Simulation summary

8-cation-layer α-Al₂O₃(01-12) slab (corundum, R-3c) in vacuum, indexed on a 4.8 × 4.8 × 13.0 Å cell, bare; r²SCAN+rVV10 (remark: not checked against measurements); mean bond length of O bound to 3 cations (at the surface) 1.84 Å; mean Bader charge of O bound to 3 cations (at the surface) -1.65 e; mean bond length of O bound to 4 cations (at the surface) 1.93 Å; mean Bader charge of O bound to 4 cations (at the surface) -1.68 e
In-Ga-Zn oxide (amorphous, 1:1:2 metal atomic ratio), Ga atom (bonded to 4 O at 1.79 to 1.94 Å), defect-free, quenched sample 6; r²SCAN with semicore states (remark: such values missed their lab check; a learned potential made the glass; the sign means little, as η is near 1); quadrupole coupling C_Q of ⁷¹Ga -15.4 MHz
GaN, In at the Ga position (In(Ga)), neutral, averaged over directions; PBEsol (partly with r²SCAN force constants) + T-matrix and Boltzmann transport (remark: the same calculation in r2SCAN missed its lab check); lattice thermal conductivity at 300 K (1e17 defects/cm³) 224 W/(m K); lattice thermal conductivity at 300 K (1e18 defects/cm³) 222 W/(m K); lattice thermal conductivity at 300 K (1e19 defects/cm³) 206 W/(m K); lattice thermal conductivity at 300 K (1e20 defects/cm³) 142 W/(m K); lattice thermal conductivity at 300 K (1e21 defects/cm³) 61.3 W/(m K)
Sn-doped Mo(100) (one substitutional Sn in the topmost layer); rev-vdW-DF2 (remark: this method missed its lab check on pure metals); substitution energy (Sn taken from solid α-Sn, Mo returned to solid Mo) -1.99 eV; segregation energy (from the like site 4.6 Å deep, negative if this site is favored) -3.04 eV
palladium–silver neutral-atom pair in isolation, lowest electronic state found, relative to the separate atoms; scalar-relativistic MP2 (remark: not checked against measurements); interaction energy (1.8 Å apart) 5.885 eV; interaction energy (2 Å apart) 1.670 eV
C* on Rh(111), 1.8 C atoms/nm², most stable site; rev-vdW-DF2; height of C above the clean surface's top atoms 1.03 Å; distance from C to the nearest Rh 1.89 Å; Bader charge of C -0.36 e
CoBr⁺ formation from gas-phase CoClBr (e⁻ + CoClBr → CoBr⁺ + Cl + 2e⁻); r²SCAN-D4//ωB97X-D3(BJ) (remark: not checked against measurements; an electronic state is unsure); thermochemical threshold energy at 0 K 12.77 eV
Pbca-phase HfO₂:Si (Si on 3.12% of cation sites) containing uncompensated vacancies on 3.12% of O sites, stress-free, one quasi-random Hf31SiO62 cell; r²SCAN+rVV10; mean Bader charge of Si 0.84 e; mean Bader charge of Hf 2.71 e; mean Bader charge of O -1.37 e
the gas-phase reaction Ru(MeCp)(dmpd) + H2 → Ru(MeCp)H + Hdmpd, dmpd: 2,4-dimethylpentadienyl; PBE0-D3(BJ) (remark: not checked against measurements; the saddle lies below the separated products; oxidative addition wasn't searched); activation enthalpy at 298 K (one step, from separated reactants) 168.7 kJ/mol; activation entropy at 298 K and 1 bar (one step, from separated reactants) -116 J/(mol K)
GeH(GeH₃)₂-SiH₃ + H₂O₂ reaction in water (Ge–Si bond oxidation, cluster model of SiGe), 3 further explicit waters, etchant at 1 mol/L, an alternative to the lowest path found, one-step oxidation; ωB97M-V/SMD//B3LYP-D4 (remark: this method missed its lab check; ωB97M-V's barriers for Ge and SiGe are far above those from measured etch rates); Gibbs energy barrier at 25 °C (largest rise from the reactants or any minimum reached first) 132.8 kJ/mol
bare Ru(0001), reaction Ru(chd)(CO)3 → C9H7O3Ru* + H* (by C-H scission; Ru(chd)(CO)3 = tricarbonyl(1,3-cyclohexadiene)ruthenium) at a full inhibitor layer of butylphosphonic acid (bound by BuPO3H2 → PC4H10O3* + ½ H2; 5.7 per nm²), 1.57 nm² cell; r²SCAN+rVV10 (remark: not checked against measurements; a surface atom is drawn up, over an unknown barrier; from a constrained structure, not a true saddle; the reference layer relaxed to a lower form); transition-state energy (relative to the separated reactants) 6.63 eV; activation barrier (from the adsorbed state) 7.11 eV; shift of the transition-state energy by the inhibitor (inhibited less uninhibited surface, each at its best site) 9.61 eV
the transition state of the gas-phase oxidative addition CuCl + CH3OH → CuH(CH3O)Cl, triplet path; ωB97X-D3(BJ); O-H distance (breaking bond) 1.34 Å; O-H Mayer bond order (breaking bond) 0.33; Cu-O distance (forming bond) 1.91 Å; Cu-O Mayer bond order (forming bond) 0.58; Cu-H distance (forming bond) 1.75 Å; Cu-H Mayer bond order (forming bond) 0.59
silicon-rich hydrogenated amorphous silicon nitride (SiN:H) with 13% H (modelled as Si52N56H16), reaction Si-Si + H2O → Si-OH + H-Si of one molecule with one Si-Si bond, at one 2.6 Å bond picked for a low transition state, with the attacked Si bonded to 2 N and 2 Si, and the leaving Si to 1 N and 3 Si at angles of 109°, 112° and 126° to the bond, with the molecule beside it, before it reacts; r²SCAN+rVV10 (remark: the glass is a bond-switching model); distance from the attacked Si to the leaving Si 2.60 Å; distance from the attacked Si to the molecule's O 3.81 Å; distance from the molecule's O to the transferred H 0.97 Å; distance from the leaving Si to the transferred H 3.74 Å
•Si≡N3 defect near the interface of Si₃N₄ on polar-face GaN, 5.1 Å into the amorphous Si3N4 from interface 2, the N face, (000-1), of GaN against Si3N4, total charge 0, reaction: Si• + H2 → Si-H + H; RPBE (remark: one path at one site in one model; not checked against measurements); energy of the initial state relative to the neutral dangling bond alone and H2 in the gas 0.70 eV; energy of the transition state relative to the neutral dangling bond alone and H2 in the gas 1.22 eV; energy of the final state relative to the neutral dangling bond alone and H2 in the gas 1.18 eV; reaction energy from separated reactants to separated products 0.83 eV
gaseous Ti(NMe2)(OH)2, name: (dimethylamido)dihydroxotitanium; ωB97M-V//ωB97X-D3(BJ); change in the cation's energy on relaxing from the neutral's geometry -0.26 eV
TiO₂ (anatase, 8 f.u.) with B on 1 of the Ti sites and 1 H in interstitial positions, lowest arrangement found, stress-free, space group P1, the ideal anatase cell's axes a ≤ b, single domain at 0 K and fixed strain; DFT (PBEsol) (remark: the same calculation in r2SCAN+rVV10 missed its lab check; the cell is polar, so this may be a frozen ferroelectric's response); mean static permittivity 43.2; static permittivity along a 53.5; static permittivity along b 55.0; static permittivity along c 21.1